Computed values

- triclinic FeSeO4F (P-1, #2): r2SCAN+U formation energy from the elements -1.34 eV per atom
- tetragonal Ir9FeCr2 (P4/mmm, #123): r2SCAN formation energy from the elements -0.19 eV per atom
- K2AgBiF6 (P21/c): r2SCAN formation energy from the elements -2.46 eV per atom
- monoclinic AlMo3V2 (C2/m, #12): r2SCAN formation energy from the elements -0.14 eV per atom
- tetragonal InAg5Sr (I-4m2, #119): r2SCAN formation energy from the elements -0.20 eV per atom
- monoclinic ordered ScRhGa1.5Al0.5 (Cm, #8): r2SCAN formation energy from the elements -0.83 eV per atom
- Ca2CeH8 (Immm): r2SCAN formation energy from the elements -0.56 eV per atom
- monoclinic Sn4Mg2Ca3 (C2/m, #12): r2SCAN formation energy from the elements -0.57 eV per atom
- tetragonal Pt5Pd2Mg (I4/mmm, #139): r2SCAN formation energy from the elements -0.35 eV per atom
- orthorhombic InLa3Ge2 (Immm, #71): r2SCAN formation energy from the elements -0.79 eV per atom
- Zr6Co5Ir (Cmmm): r2SCAN formation energy from the elements -0.44 eV per atom
- SrP3N6H (P21/c): r2SCAN formation energy from the elements -0.89 eV per atom